DFT results

formula & system & method & remark & result \\
\hline
amorphous HfO2 with 6.7 OH per nm² & reaction O-H* + HfCp(NMe2)3 → O-Hf(C5H5)(NMe2)2* + HNMe2 (HfCp(NMe2)3 = (cyclopentadienyl)tris(dimethylamido)hafnium) at a full inhibitor layer of butanethiol (bound by BuSH + OH* → C4H9S* + H2O; 3.3 per nm²), 1.19 nm² cell & r2SCAN+rVV10 & one patch of a glass that a learned potential made & net Bader charge of the reacting O atom at the TS -1.27 e; net Bader charge of the reacting H atom at the TS 0.56 e; net Bader charge of the reacting Hf atom at the TS 2.35 e; net Bader charge of the reacting N atom at the TS -1.23 e \\
Zn_Sn in free-standing monolayer 1T-SnS$_{2}$ & - & dielectric-dependent range-separated hybrid r2SCAN & the same atoms are lower as another defect; one charge is never the lowest in HSE06 (negative U); such values missed their lab check & charge-state transition level (+1/0) referenced to the VBM 0.86 eV; charge-state transition level (+1/0) under the CBM 2.73 eV; ε(+1/0) vs. vacuum -7.17 eV \\
wurtzite Al0.75Sc0.25N with B on 8.33% of the cation sites & stress-free, one quasi-random Al32Sc12B4N48 cell & r2SCAN+rVV10 & - & ECN of N 3.2; d$_{mean}$(N), bond length 1.833 Å \\
O vacancy binding two H atoms in a-InGaZnO$_{4}$ & - & DD-PBE0 & a learned potential made the glass; not checked against measurements; a larger cell would probably lower r2SCAN's barrier at some sites & site-to-site standard deviation of the minimum single-hop activation energy for 2 M–H → H$_{2}$ (q = 0) 0.17 eV \\
process NH$_{2}$OH + Si(OH)(OSiH$_{3}$)$_{3}$ → Si(ONH$_{2}$)(OSiH$_{3}$)$_{3}$ + H$_{2}$O in the aqueous phase & undissociated species, c = 1 mol/L, pure H2O as implicit solvent only & ωB97M-V/C-PCM//B3LYP-D4 & checked against only a few measurements & free energy of reaction ΔG$_{r}$ (T = 25 °C) 15.2 kJ mol⁻¹ \\
the reaction C2H5* → CH3CH* + H* on Rh(111) & - & rev-vdW-DF2 & not checked against measurements & energy of reaction with all species adsorbed separately -0.36 eV \\
amorphous In-Ga-Zn oxide (In:Ga:Zn = 3:1:2) & O atom (bonded to 1 In and 3 Zn; 3.06 Å from the defect) at an O vacancy (charge 0; the missing O was bonded to 2 In, 1 Ga and 1 Zn; nearest metals Ga at 1.5 Å, In at 1.9 Å, Zn at 2.0 Å, In at 2.6 Å and Ga at 3.0 Å) & HSE06 on r2SCAN geometries & such values missed their lab check; a learned potential made the glass & C_Q (e²qQ/h) of ¹⁷O -2.99 MHz \\
S substituting for Mo at the coincidence interface of tetragonal MoSi2(110) with Ti-terminated TiN(111) & one solute atom per 0.71 nm², matched at 4:9 surface cells, rotated by 0.1°, TiN strained by 0.9% and 0.6% & RPBE & the same calculation in r2SCAN missed its lab check; an idealized interface, with no sites tried inside the TiN; the conductor would break within itself first & change in ideal work of separation per segregant atom, Rice-Wang thermodynamic model, segregant on the TiN fracture surface (negative if embrittling) -3.98 eV \\
the reaction CoH(PF3)4* → CoH(PF3)3* + PF3* on Co/Si-terminated CoSi(100) & - & r2SCAN+rVV10//rev-vdW-DF2 & this method puts whole depositions too far uphill; the energy of spin polarization is rev-vdW-DF2's; the slab's lower magnetic state isn't used & energy of reaction with all species adsorbed separately -2.86 eV \\
isolated He⁰–Pb⁰ atom pair & collision: head-on, energy: CM frame, electronic state: lowest found & scalar-relativistic PBE0 & not checked against measurements; lacks spin-orbit coupling, which matters here & minimum internuclear distance at a collision energy of 1 eV 1.821 Å; minimum internuclear distance at a collision energy of 3 eV 1.547 Å; minimum internuclear distance at a collision energy of 10 eV 1.247 Å; minimum internuclear distance at a collision energy of 30 eV 0.983 Å; minimum internuclear distance at a collision energy of 100 eV 0.709 Å \\
gas-phase reaction [SiCl2]2 → 2 SiCl2 & - & ωB97M-V//PBE0-D3(BJ) & not checked against measurements & dissociation enthalpy (T = 298 K) 76.1 kJ mol⁻¹; ΔG (298 K, 1 bar) 30 kJ mol⁻¹; ΔG (500 K, 1 bar) -3 kJ mol⁻¹; ΔG (700 K, 1 bar) -36 kJ mol⁻¹ \\
gaseous Ru(acac)⁻ & quintet, anion of: (acetylacetonato)ruthenium & ωB97X-D3(BJ) & - & zero-point energy 3.031 eV \\